hexagonal Rb2ThF6 (rubidium thorium fluoride) (P-62m, hexagonal), fluorine self-interstitial; HSE06; transition level above valence band (+1/0) 0.92 eV; transition level below conduction band (+1/0) 7.81 eV; transition level above valence band (0/-1) 2.08 eV; transition level below conduction band (0/-1) 6.64 eV
Ba2AgSb (Fm-3m), Sb vacancy, in the growth that favours it most; r2SCAN+rVV10 with HSE06 band edges; formation energy with Fermi level at valence band top (charge +1) 0.74 eV; formation energy with Fermi level at valence band top (charge 0) 1.22 eV
BaSrCu2 (P-3m1); r2SCAN+rVV10; calculated band gap 0.00 eV
barium molybdate(010) surface (C2/m), terminated by 2 O (out of MoO<sub>2</sub>) over Mo (out of MoO<sub>2</sub>) and Ba; r2SCAN; filled surface states above valence top 0.29 eV; tensile surface stress averaged over directions 0.3 N/m
palladium bismuth sulfide Pd<sub>3</sub>Bi<sub>2</sub>S<sub>2</sub> (I2<sub>1</sub>3), (211) surface plane, terminated by S over Bi; r2SCAN; work function 4.62 eV
chromium nickel silicide CrNiSi (Pnma), dilute solid solution of arsenic; r2SCAN (remark: it replaces Si; with a chemical potential of -0.9 eV for the replaced atom); heat of solution from its element -0.57 eV
ordered AgTe<sub>0.5</sub>S<sub>1.5</sub>(100) surface (Cmc2<sub>1</sub>), terminated by S over Ag; r2SCAN+rVV10; outer atoms move out from slab middle (S) -0.03 Å
Ta2Pt3Se8 (Pbam), Ti on Ta's site, in the growth that favours it most; r2SCAN with HSE06 band edges; formation energy with Fermi level in mid gap 0.34 eV
Nb2Zn3Al (R-3m), (01-12) surface, ending in half a plane of Zn over Nb; r2SCAN; surface energy 2.34 J/m2
GaMg<sub>2</sub>N<sub>4</sub>P (Pmn2<sub>1</sub>), V<sub>Ga</sub> center, in the growth that favours it most; r2SCAN with HSE06 band edges; formation energy with Fermi level at valence band top (charge +3) 5.12 eV; formation energy with Fermi level at valence band top (charge +2) 5.37 eV; formation energy with Fermi level at valence band top (charge -2) 9.46 eV; formation energy with Fermi level at valence band top (charge -3) 11.93 eV
CrPSeS3 (C2/m); r2SCAN+rVV10; layer net moment 3 μB per formula unit; layer thickness between outermost nuclei 3.62 Å; layer strain when freed 0.0 %; layer spacing in the crystal 6.16 Å; shortest contact between layers 3.69 Å
ordered ScIn<sub>0.75</sub>Al<sub>0.25</sub>(100) surface (P4/mmm), terminated by half a layer of Sc over In<sub>3</sub>Al; r2SCAN; tensile surface stress averaged over directions 0.4 N/m
CrB-type VB (Cmcm), dilute Au solute; r2SCAN (remark: it replaces V; with a chemical potential of -1.21 eV for the replaced atom); heat of solution from its element 3.71 eV
(Bi<sub>x</sub>Sb<sub>1−x</sub>)<sub>2</sub>Te<sub>3</sub> (x = 0.3665) (R-3m), configurationally random alloy; r2SCAN+rVV10; mean nearest neighbour distances (Bi–Te) 3.15 Å; mean nearest neighbour distances (Sb–Te) 3.09 Å
Nb4CuSi (P4/mcc), (110) surface, ending in 2 Nb over Nb and, on the other side, ending in Nb over CuSi; r2SCAN; mean surface energy 2.58 J/m²; mean tensile surface stress averaged over directions 1.8 N/m
AgLaOTe (P4/nmm), V<sub>O</sub> center; r2SCAN with HSE06 band edges (remark: further charges may be stable); unpaired electrons (charge +2) 0.00; unpaired electrons (charge +1) 1; unpaired electrons (charge 0) 0.00
zinc blende gallium antimonide, Zn<sub>Ga</sub>-Ga<sub>Sb</sub> complex; HSE06 (remark: Ga_Sb(0) may not be converged); binding energy (positive if they attract) (Ga_Sb(0) + Zn_Ga(-1) → Ga_Sb–Zn_Ga(-1)) 0.36 eV
N<sub>8</sub>O<sub>6</sub>P<sub>6</sub>Sr<sub>3</sub> (P-3), C<sub>N</sub> center, site 2d at 1/3 2/3 0.58, in equilibrium with the phases into which the crystal would decompose; r2SCAN with HSE06 band edges (remark: further charges may be stable); formation energy with Fermi level in mid gap 0.43 eV
AgAsIn<sub>2</sub>S<sub>2</sub> (I-4m2), O<sub>As</sub> center; r2SCAN+rVV10 with HSE06 band edges (remark: further charges may be stable); transition level above valence band (+1/-1) 0.72 eV; transition level below conduction band (+1/-1) 0.08 eV
GdTi<sub>x</sub>Sc<sub>1−x</sub>O<sub>3</sub> (x = 0.125) (Pnma), configurationally random alloy; r2SCAN+U; volume 12.4 Å³/atom
lithium niobium oxide Li<sub>2</sub>Nb<sub>4</sub>O<sub>11</sub> (C2/m), (40-1) surface plane, terminated by O over Li (out of LiO), half a layer of Nb, 2 O, O (out of LiO) and Nb; r2SCAN+rVV10; filled surface states above valence top 0.78 eV; tensile surface stress averaged over directions 0.6 N/m
aluminum nitride, He<sub>i</sub> diffusion, wurtzite, neutral charge state; HSE06 (remark: this method missed its lab check); migration barrier (along [0 0 1]) 1.74 eV
MgPd5 (Cmmm), (131) surface, ending in MgPd5 over MgPd5; r2SCAN; work function 4.82 eV
CaAl4S7 (Pmn21), Si on Al's site, site 4b at 0.12 0.65 0.22; HSE06; transition level above valence band (+1/-1) 3.31 eV; transition level below conduction band (+1/-1) 1.21 eV
alpha-pentatantalum trisilicide(001) surface, terminated by half a layer of Si over 2 Ta; r2SCAN; tensile surface stress averaged over directions 0.6 N/m
alpha-calcium nitride(211) surface, terminated by half a layer of Ca<sub>2</sub>N<sub>2</sub> over CaN, from the bulk band edges; HSE06; electron affinity 1.39 eV
ordered Cd<sub>0.5</sub>Zn<sub>0.5</sub>Se(010) surface (Cm), terminated by CdZnSe<sub>2</sub> over CdZnSe<sub>2</sub>, from the bulk band edges; r2SCAN+rVV10; ionization potential 5.85 eV
wolframite-type scandium niobate (P2/c), N<sub>O</sub> center, site 4g at 0.28 0.39 0.06; HSE06 (remark: further charges may be stable); zero phonon line (electron capture at charge 0) 3.14 eV; relaxation energy (electron capture at charge 0) 1.36 eV; mean phonon energy (electron capture at charge 0) 61 meV; lower bound on the Huang Rhys factor (electron capture at charge 0) 22.1; classical barrier to nonradiative capture (electron capture at charge 0) 0.59 eV; emission peak if radiative (electron capture at charge 0) 1.79 eV
Sc<sub>3</sub>Mg<sub>3</sub>Rh<sub>2</sub> intermetallic (P-62m), (0001) surface plane, terminated by 3 Sc over Mg<sub>3</sub>Rh<sub>2</sub> and, on the other side, terminated by Mg<sub>3</sub>Rh<sub>2</sub> over 3 Sc; r2SCAN; mean surface energy 1.26 J/m²; mean tensile surface stress averaged over directions 1.7 N/m
Ni(H<sub>2</sub>PO<sub>4</sub>)<sub>2</sub>·2H<sub>2</sub>O (P2<sub>1</sub>/c); r2SCAN+U+rVV10; exfoliation energy 32.0 meV/Å²; exfoliation energy 64 meV/atom; exfoliation energy without relaxing the layer 65.0 meV/Å²; layer ionisation energy 6.63 eV
Sr2RhO4 (I4/mmm), dilute Co solute; r2SCAN (remark: it replaces Rh; with a chemical potential of -1.28 eV for the replaced atom); heat of solution from its element -2.13 eV
strontium calcium oxide Sr<sub>5</sub>CaO<sub>6</sub> (C2/m), (131) surface plane, terminated by Sr<sub>5</sub>CaO<sub>6</sub> over Sr<sub>5</sub>CaO<sub>6</sub>; r2SCAN; outer atoms move out from slab middle (O) -0.09 Å; outer atoms move out from slab middle (Sr) 0.00 Å; outer atoms move out from slab middle (Ca) -0.16 Å